Cu$_{16}$Cd$_{8}$Si$_{7}$CSe$_{24}$S$_{8}$ [Cm] was studied in r2SCANh, where its E$_{form}$ equals -0.50 eV/atom.